CdZnH₂F₂ (space group Cmmm), at the lattice parameters of MgZnH₂F₂
functional: GGA-PBEsol
average nearest-neighbor distance: 1.884 angstrom
mean Cd-site bond distance (CN = 6): 2.071 angstrom